Calculated properties

When CH2OH adsorbed on Rh(211) precovered with 1.7 acac per nm² (1.78 nm² cell, acac: acetylacetonate) is calculated with optB88-vdW//rev-vdW-DF2 (remark: the same calculation in rev-vdW-DF2 missed its lab check on clean surfaces; the clean surface's cell may differ in width), the ΔE_ads relative to the clean surface (positive = weaker adsorption) is 0.00 eV.
We ran optB88-vdW//rev-vdW-DF2 on Ni(EtCp)2 adsorbed on Ni/Si-terminated NiSi(111) precovered with 7.8 Ni per nm² (periodic surface cell of 1.54 square nanometres) (remark: the same calculation in rev-vdW-DF2 missed its lab check on clean surfaces; an adsorbate's ring lies on the surface, and has nearly left its metal; it binds differently on the clean surface) and found that its ΔE_ads relative to the clean surface (positive = weaker adsorption) is -0.49 eV.
When MoH2Cp2 adsorbed on Si-terminated tetragonal MoSi2(112) precovered with 6.1 Cl per nm² (1.65 nm² cell) is calculated with rev-vdW-DF2 (remark: this method missed its lab check on clean surfaces; the surface itself rearranges; includes a transfer of charge that depends on the cell, and is probably overstated; an adsorbed state may be short-lived; the search may have missed a lower arrangement of the layer; may include a further rebuilding of the surface; it binds differently on the clean surface), the ΔE_ads relative to the clean surface (positive = weaker adsorption) is 0.44 eV.
We ran rev-vdW-DF2 on Ru(Me-amd)2(CO)2 adsorbed on Al-terminated RuAl(100) precovered with 22.3 Ru per nm² (1.61 nm² cell, Me-amd: N,N'-dimethylacetamidinate) (remark: this method missed its lab check on clean surfaces; an adsorbed state may be short-lived; the search may have missed a lower arrangement of the layer; it binds differently on the clean surface) and found that its ΔE_ads relative to the clean surface (positive = weaker adsorption) is -4.52 eV.